First-principles data

- SrMg2CuAu4 (space group R-3m): DFT (r2SCAN) shear modulus μ 19.3 GPa, E-modulus 52.8 GPa, Poisson's ratio 0.37, crystallographic density Dx 10.1 g/cm3, bulk modulus B 66.7 GPa, universal anisotropy 2.4
- Y8Ni2Ru (space group C2/m): DFT (r2SCAN) Bader volume averaged over Y sites 20.6 Å3, Bader volume averaged over Ni sites 33.7 Å3, Bader volume averaged over Ru sites 43.2 Å3
- NiIr2Cu (space group P4mm): DFT (r2SCAN) Ni–Cu nearest-neighbor distance 2.48 angstrom, Ni–Ir nearest-neighbor distance 2.57 angstrom, Ir–Cu nearest-neighbor distance 2.64 angstrom
- Sr4Bi2S (space group I4/mmm): r2SCAN+rVV10 Bi 6s PDOS per atom integrated over occupied states 1.8, barycentre of the filled part of the Bi 6s band referenced to the valence band edge Ev -9.73 eV, Bi 6p PDOS per atom integrated over occupied states 4.9, barycentre of the filled part of the Bi 6p band referenced to the valence band edge Ev -1.18 eV, S 3p PDOS per atom integrated over occupied states 5.4, barycentre of the filled part of the S 3p band referenced to the valence band edge Ev -3.82 eV